With r2SCAN, we obtain for Ca2CdOsO6 in R3, no. 146 a number of electrons in occupied 4d states per Cd atom of 9.9, a centre of gravity of the occupied Cd 4d states with respect to the Fermi energy of -7.77 eV, a number of electrons in occupied 5d states per Os atom of 5.0, a centre of gravity of the occupied Os 5d states with respect to the Fermi energy of -5.24 eV, a number of electrons in occupied 2p states per O atom of 5.1 and a centre of gravity of the occupied O 2p states with respect to the Fermi energy of -3.52 eV.
Calculations on DyAuPb in F-43m, no. 216 with r2SCAN yield a number of electrons in occupied 6p states per Pb atom of 3.1 and a centre of gravity of the occupied Pb 6p states with respect to the Fermi energy of -2.68 eV.
With r2SCAN, we obtain for PbCrOsO6 in P312, no. 149 a number of electrons in occupied 6s states per Pb atom of 1.8, a lead 6s band centre (filled states only, valence band top at zero) of -6.19 eV, a number of electrons in occupied 6p states per Pb atom of 0.8, a lead 6p band centre (filled states only, valence band top at zero) of -4.51 eV, a number of electrons in occupied 3d states per Cr atom of 4.0 and a chromium 3d band centre (filled states only, valence band top at zero) of -2.75 eV.
Calculations on CaRh2SiP in I4mm, no. 107 with r2SCAN yield a number of electrons in occupied 4d states per Rh atom of 8.4, a centre of gravity of the occupied Rh 4d states with respect to the Fermi energy of -3.52 eV, a number of electrons in occupied 3p states per Si atom of 2.9, a centre of gravity of the occupied Si 3p states with respect to the Fermi energy of -4.25 eV, a number of electrons in occupied 3p states per P atom of 3.8 and a centre of gravity of the occupied P 3p states with respect to the Fermi energy of -4.93 eV.